First-principles data

Sc3AsS2 in Immm by RPBE -> adsorption energy of N by RPBE 0.69 eV
SrGa2 (10-11) surface in P6/mmm by RPBE -> adsorption energy of N by RPBE 0.07 eV
antiperovskite Pr3InN in Pm-3m, (100) surface, slab: large by RPBE -> adsorption energy of N by RPBE -1.83 eV
Cs3Bi4 (001) surface in Immm by RPBE (remark: relaxed again to a b axis 7% longer than its try's) -> adsorption energy of N by RPBE 2.25 eV